{"formula": "TiZn2In", "sg": "P4/mmm", "xc": "r2SCAN", "average Bader volume of Ti [Å3]": 11.9, "average Bader volume of Zn [Å3]": 16.6, "average Bader volume of In [Å3]": 20.8}
{"formula": "HfI₂Br₂", "sg": "P2/c", "xc": "r²SCAN+rVV10", "average Bader volume of Hf [Å3]": 13.6, "average Bader volume of I [Å3]": 43.7, "average Bader volume of Br [Å3]": 40.2}
{"formula": "CrReO₄", "sg": "C2/m", "xc": "r²SCAN+U", "average Bader volume of Cr [Å3]": 7.4, "average Bader volume of Re [Å3]": 9.9, "average Bader volume of O [Å3]": 11.1}
{"formula": "bismuth scandate", "sg": "R3̄", "xc": "r2SCAN", "average Bader volume of Bi [Å3]": 18.1, "average Bader volume of Sc [Å3]": 8.8, "average Bader volume of O [Å3]": 14.0}
{"formula": "chromium(III) selenide", "sg": "P1̄", "xc": "r2SCAN", "average Bader volume of Cr [Å3]": 10.7, "average Bader volume of Se [Å3]": 26.8}
{"formula": "Ca₃AlAs₃", "sg": "Cmce", "xc": "r²SCAN+rVV10", "average Bader volume of Ca [Å3]": 14.8, "average Bader volume of Al [Å3]": 6.9, "average Bader volume of As [Å3]": 41.2}
{"formula": "Sc₄BBi₂", "sg": "I4/mmm", "xc": "r2SCAN", "average Bader volume of Sc [Å3]": 12.7, "average Bader volume of B [Å3]": 19.8, "average Bader volume of Bi [Å3]": 44.9}
{"formula": "SrAu2Te2", "sg": "I41/amd", "xc": "r²SCAN+rVV10", "average Bader volume of Sr [Å3]": 20.5, "average Bader volume of Au [Å3]": 30.3, "average Bader volume of Te [Å3]": 37.7}